DFT results

| formula | system | functional | remark | result |
|---|---|---|---|---|
| tetragonal P4mm PbZr0.5Ti0.5O3(001) ferroelectric capacitor with Cu(001) electrodes under short-circuit boundary conditions | 16 cation planes thick, ending in (Zr,Ti)O2 below and PbO above, ordered alloy, fcc Cu strained to fit the film, single domain, polarized toward the top interface, at the interface that the polarization points toward | r2SCAN+rVV10 | not checked against measurements | distance from the film's outermost cations to the electrode's first plane 2.44 Å; buckling of the electrode's first plane 0.15 Å; Bader charge of the nearer half of the electrode -0.88 e/nm²; mean Bader charge of the film's outermost O -1.21 e; greatest height of the film's O beyond its outermost cations -0.46 Å |
| a shorted capacitor of polar (Pca21) Hf0.5Zr0.5O2 (111) between Pt(111) electrodes | 6 cation planes thick, ordered alloy, fcc Pt strained to fit the film, abrupt single-domain model, polarization counted from cubic fluorite, with 1/2 O added and 1/2 H added for each outermost cation at its top interface, polarized away from the top interface, at the interface that the polarization points away from | r2SCAN+rVV10 | not checked against measurements; an electrode reconstructed | distance from the film's outermost cations to the electrode's first plane 3.63 Å; buckling of the electrode's first plane 0.25 Å; Bader charge of the nearer half of the electrode 2.51 e/nm²; mean Bader charge of the film's outermost H 0.64 e; mean Bader charge of the film's outermost O -1.21 e; greatest height of the film's H beyond its outermost cations 1.60 Å |
| metal-ferroelectric-metal stack of (111)-oriented Pca2_1 ZrO2 and Cr(111) electrodes at zero bias | 6 cation planes thick, bcc Cr strained to fit the film, abrupt single-domain model, polarization counted from cubic fluorite, at the interface that the polarization points away from | r2SCAN+rVV10 | not checked against measurements; the electrode is strained by up to 6.5%; an electrode reconstructed | distance from the film's outermost cations to the electrode's first plane 2.37 Å; buckling of the electrode's first plane 0.20 Å; Bader charge of the nearer half of the electrode 2.87 e/nm²; mean Bader charge of the film's outermost O -1.34 e; greatest height of the film's O beyond its outermost cations 1.27 Å |
| Mo/o-ZrO2/Mo stack in short circuit ((001)-oriented Pca2_1 film, (110)-oriented metal) | 8 cation planes thick, bcc Mo strained to fit the film, abrupt single-domain model, polarization counted from cubic fluorite, with 1/2 O removed and 1/2 F added for each outermost cation at its top interface, polarized toward the top interface, at the interface that the polarization points away from | r2SCAN+rVV10 | not checked against measurements | distance from the film's outermost cations to the electrode's first plane 2.80 Å; buckling of the electrode's first plane 0.28 Å; Bader charge of the nearer half of the electrode 3.12 e/nm²; mean Bader charge of the film's outermost O -1.24 e; greatest height of the film's O beyond its outermost cations 1.51 Å |
| PbZr0.5Ti0.5O3(001) thin-film capacitor (polar tetragonal P4mm phase) with Co-terminated CoAl(001) electrodes at zero bias (short circuit) | 17 cation planes thick, ending in (Zr,Ti)O2, ordered alloy, CsCl-type CoAl strained to fit the film, abrupt single-domain model, at the interface that the polarization points toward | r2SCAN+rVV10 | not checked against measurements | distance from the film's outermost cations to the electrode's first plane 1.69 Å; buckling of the electrode's first plane 0.00 Å; Bader charge of the nearer half of the electrode -0.38 e/nm²; mean Bader charge of the film's outermost O -1.25 e; greatest height of the film's O beyond its outermost cations -0.28 Å |
| metal-ferroelectric-metal stack of (111)-oriented Pca2_1 Hf0.5Zr0.5O2 and Ir(111) electrodes at zero bias | 6 cation planes thick, ordered alloy, fcc Ir strained to fit the film, abrupt single-domain model, polarization counted from cubic fluorite, with 1/2 O removed for each outermost cation at its top interface, polarized toward the top interface, at the interface that the polarization points toward | r2SCAN+rVV10 | not checked against measurements | distance from the film's outermost cations to the electrode's first plane 2.47 Å; buckling of the electrode's first plane 0.26 Å; Bader charge of the nearer half of the electrode -5.11 e/nm²; mean Bader charge of the film's outermost O -1.27 e; greatest height of the film's O beyond its outermost cations 0.40 Å |
| Ru/o-ZrO2/Ru stack in short circuit ((111)-oriented Pca2_1 film, (0001)-oriented metal) | 6 cation planes thick, hcp Ru strained to fit the film, abrupt single-domain model, polarization counted from cubic fluorite, with 1/2 N added for each outermost cation at its top interface, polarized toward the top interface, at the interface that the polarization points away from | r2SCAN+rVV10 | not checked against measurements | distance from the film's outermost cations to the electrode's first plane 2.90 Å; buckling of the electrode's first plane 0.17 Å; Bader charge of the nearer half of the electrode 1.47 e/nm²; mean Bader charge of the film's outermost O -1.25 e; greatest height of the film's O beyond its outermost cations 0.99 Å |
| short-circuited Ni(001)/wurtzite AlN(0001)/Ni(001) capacitor | 8 cation planes thick, fcc Ni strained to fit the film, abrupt single-domain model, at the interface that the polarization points toward | r2SCAN+rVV10 | not checked against measurements; the electrode is strained by up to 5.8% | distance from the film's outermost cations to the electrode's first plane 2.27 Å; buckling of the electrode's first plane 0.20 Å; Bader charge of the nearer half of the electrode -5.77 e/nm²; mean magnetic moment in the electrode's first plane 0.57 μB; mean Bader charge of the film's outermost N -2.37 e; greatest height of the film's N beyond its outermost cations -0.61 Å |
| shorted capacitor of tetragonal (P4mm) BaTiO3 (001) on SrO-ended SrRuO3(001) and under SrO-ended SrVO3(001) | 17 cation planes thick, ending in TiO2, cubic perovskite SrRuO3 and cubic perovskite SrVO3 strained to fit the film, abrupt single-domain model, polarized away from the top interface, reached by spontaneous reversal from the opposite polarity, at the interface that the polarization points toward | r2SCAN+rVV10 | not checked against measurements | distance from the film's outermost cations to the electrode's first plane 1.87 Å; buckling of the electrode's first plane 0.11 Å; Bader charge of the nearer half of the electrode 0.57 e/nm²; mean Bader charge of the film's outermost O -1.32 e; greatest height of the film's O beyond its outermost cations -0.09 Å |
| a shorted capacitor of polar (Pca21) Hf0.5Zr0.5O2 (001) between Nb(001) electrodes | 8 cation planes thick, ordered alloy, bcc Nb strained to fit the film, abrupt single-domain model, polarization counted from cubic fluorite, at the interface that the polarization points away from | r2SCAN+rVV10 | not checked against measurements | distance from the film's outermost cations to the electrode's first plane 2.76 Å; buckling of the electrode's first plane 0.17 Å; Bader charge of the nearer half of the electrode 3.83 e/nm²; mean Bader charge of the film's outermost O -1.34 e; greatest height of the film's O beyond its outermost cations 1.33 Å |
| a shorted capacitor of polar (Pca21) Hf0.5Zr0.5O2 (001) between Ta-ended TaN(111) electrodes | 8 cation planes thick, ordered alloy, rock-salt TaN strained to fit the film, abrupt single-domain model, polarization counted from cubic fluorite, with 1 O removed for each outermost cation at its top interface, polarized away from the top interface, at the interface that the polarization points toward | r2SCAN+rVV10 | not checked against measurements | distance from the film's outermost cations to the electrode's first plane 2.56 Å; buckling of the electrode's first plane 0.35 Å; Bader charge of the nearer half of the electrode 1.31 e/nm²; mean Bader charge of the film's outermost O -1.32 e; greatest height of the film's O beyond its outermost cations 1.02 Å |
| shorted SrNbO3(001)/PbTiO3(001)/SrNbO3(001) MFM stack (tetragonal P4mm ferroelectric, NbO2 electrode termination) | 17 cation planes thick, ending in PbO, cubic perovskite SrNbO3 strained to fit the film, started as one domain, polarity named as it started, at the interface that the polarization points away from | r2SCAN+rVV10 | not checked against measurements; the film split into two opposed domains, so its polarization and field are only means; the relaxation didn't fully converge | distance from the film's outermost cations to the electrode's first plane 2.67 Å; buckling of the electrode's first plane 0.30 Å; Bader charge of the nearer half of the electrode 3.02 e/nm²; mean Bader charge of the film's outermost O -1.22 e; greatest height of the film's O beyond its outermost cations 0.60 Å |
| short-circuited capacitor of tetragonal P4mm PbZr0.5Ti0.5O3(001) with O-terminated IrO2(101) electrodes | 11 cation planes thick, ending in (Zr,Ti)O2, ordered alloy, rutile IrO2 strained to fit the film, abrupt single-domain model, at the interface that the polarization points toward | r2SCAN+rVV10 | not checked against measurements; the electrode is strained by up to 5.9%; an electrode reconstructed; the film reconstructed here | distance from the film's outermost cations to the electrode's first plane 1.62 Å; buckling of the electrode's first plane 0.36 Å; Bader charge of the nearer half of the electrode -2.31 e/nm²; mean Bader charge of the film's outermost O -1.21 e; greatest height of the film's O beyond its outermost cations 0.53 Å |
| Mo/o-Hf0.5Zr0.5O2/Mo stack in short circuit ((001)-oriented Pca2_1 film, (110)-oriented metal) | 8 cation planes thick, ordered alloy, bcc Mo strained to fit the film, abrupt single-domain model, polarization counted from cubic fluorite, with Sr in place of all the outermost cations and 1 O removed for each outermost cation at its top interface, polarized away from the top interface, at the interface that the polarization points toward | r2SCAN+rVV10 | not checked against measurements; the film reconstructed here | distance from the film's outermost cations to the electrode's first plane 2.59 Å; buckling of the electrode's first plane 0.30 Å; Bader charge of the nearer half of the electrode 0.58 e/nm²; mean Bader charge of the film's outermost O -1.26 e; greatest height of the film's O beyond its outermost cations 1.12 Å |
| short-circuited Pd(001)/wurtzite Al0.67Sc0.33N(0001)/Pd(001) capacitor | 8 cation planes, zigzag-chain ordered alloy of the minority cation, fcc Pd clamped to the film's in-plane lattice parameter, abrupt single-domain supercell, at the interface facing the tail of P | r2SCAN+rVV10 | not checked against measurements; the electrode is strained by up to 6.7%; an electrode reconstructed | distance from the film's outermost cations to the electrode's first plane 2.42 Å; buckling of the electrode's first plane 0.57 Å; Bader charge of the nearer half of the electrode 0.86 e/nm²; mean Bader charge of the film's outermost N -1.86 e; greatest height of the film's N beyond its outermost cations 0.67 Å |
| ZrB2(0001)/w-Al0.75Y0.25N(0001)/ZrB2(0001) junction in short circuit with Zr termination of both electrodes | 8 cation planes thick, ordered alloy with zigzag chains of the rarer cation, AlB2-type ZrB2 strained to fit the film, abrupt single-domain model, at the interface that the polarization points toward | r2SCAN+rVV10 | not checked against measurements; the electrode is strained by up to 5.6% | distance from the film's outermost cations to the electrode's first plane 2.54 Å; buckling of the electrode's first plane 0.17 Å; Bader charge of the nearer half of the electrode 3.02 e/nm²; mean Bader charge of the film's outermost N -2.30 e; greatest height of the film's N beyond its outermost cations -0.08 Å |
| short-circuited Pt(111)/wurtzite Al0.67Sc0.33N(0001)/Pt(111) capacitor | 8 cation planes thick, ordered alloy with zigzag chains of the rarer cation, fcc Pt strained to fit the film, abrupt single-domain model, with Al in place of the metal of the electrode's first plane at its top interface, polarized toward the top interface, at the interface that the polarization points away from | r2SCAN+rVV10 | not checked against measurements; an electrode reconstructed | distance from the film's outermost cations to the electrode's first plane 2.56 Å; buckling of the electrode's first plane 0.40 Å; Bader charge of the nearer half of the electrode 0.22 e/nm²; mean Bader charge of the film's outermost N -1.83 e; greatest height of the film's N beyond its outermost cations 0.49 Å |
| shorted metal-ferroelectric-metal structure of Pca2_1 Hf0.5Zr0.5O2(001) with O-terminated RuO2(100) as top and bottom electrodes | 8 cation planes thick, ordered alloy, rutile RuO2 strained to fit the film, abrupt single-domain model, polarization counted from cubic fluorite, with 1/2 O removed and 1/2 F added for each outermost cation at its top interface, polarized away from the top interface, at the interface that the polarization points away from | r2SCAN+rVV10 | not checked against measurements; the film reconstructed here | distance from the film's outermost cations to the electrode's first plane 1.65 Å; buckling of the electrode's first plane 0.40 Å; Bader charge of the nearer half of the electrode -1.62 e/nm²; mean Bader charge of the film's outermost F -0.73 e; mean Bader charge of the film's outermost O -1.15 e; greatest height of the film's F beyond its outermost cations 1.51 Å |
| a shorted capacitor of polar (Pca21) HfO2 (111) between Ru(0001) electrodes | 6 cation planes thick, hcp Ru strained to fit the film, abrupt single-domain model, polarization counted from cubic fluorite, with 1/2 O added for each outermost cation at its top interface, polarized away from the top interface, at the interface that the polarization points toward | r2SCAN+rVV10 | not checked against measurements | distance from the film's outermost cations to the electrode's first plane 2.82 Å; buckling of the electrode's first plane 0.16 Å; Bader charge of the nearer half of the electrode -0.64 e/nm²; mean Bader charge of the film's outermost O -1.27 e; greatest height of the film's O beyond its outermost cations 0.81 Å |
| shorted metal-ferroelectric-metal structure of Pca2_1 HfO2(001) with Ti-terminated TiN(111) as top and bottom electrodes | 8 cation planes thick, rock-salt TiN strained to fit the film, abrupt single-domain model, polarization counted from cubic fluorite, with 1/2 O removed and 1/2 F added for each outermost cation at its top interface, polarized away from the top interface, at the interface that the polarization points toward | r2SCAN+rVV10 | not checked against measurements | distance from the film's outermost cations to the electrode's first plane 2.60 Å; buckling of the electrode's first plane 0.25 Å; Bader charge of the nearer half of the electrode 4.00 e/nm²; mean Bader charge of the film's outermost O -1.34 e; greatest height of the film's O beyond its outermost cations 1.39 Å |
| Pca2_1 Hf0.5Zr0.5O2(001) ferroelectric capacitor with RuAl(110) top and bottom electrodes in short circuit | 8 cation planes thick, ordered alloy, CsCl-type RuAl strained to fit the film, abrupt single-domain model, polarization counted from cubic fluorite, with 1 O removed for each outermost cation at its top interface, polarized toward the top interface, at the interface that the polarization points toward | r2SCAN+rVV10 | not checked against measurements; the film reconstructed here | distance from the film's outermost cations to the electrode's first plane 2.26 Å; buckling of the electrode's first plane 0.44 Å; Bader charge of the nearer half of the electrode -5.94 e/nm² |
| a shorted capacitor of tetragonal (P4mm) BaTiO3 (001) on SrO-ended SrRuO3(001) and under SrO-ended SrMoO3(001) | 17 cation planes thick, ending in TiO2, cubic perovskite SrRuO3 and cubic perovskite SrMoO3 strained to fit the film, abrupt single-domain model, polarized away from the top interface, at the interface that the polarization points toward | r2SCAN+rVV10 | not checked against measurements | distance from the film's outermost cations to the electrode's first plane 1.88 Å; buckling of the electrode's first plane 0.12 Å; Bader charge of the nearer half of the electrode 0.54 e/nm²; mean Bader charge of the film's outermost O -1.32 e; greatest height of the film's O beyond its outermost cations -0.09 Å |